DFT results

Ga5In3P2As6 (space group R3m, No. 160), [1-100], [0001] shear strain component = +2.4% by DFT-r2SCAN → frequency of the lowest Γ-point optical mode (negative values denote imaginary frequencies) 26.64 cm^-1
TiBaP2O8 (space group P-3m1, No. 164) by MACE-MPA-0 (machine-learned potential) → frequency of the lowest Γ-point optical mode (negative values denote imaginary frequencies) -79.08 cm^-1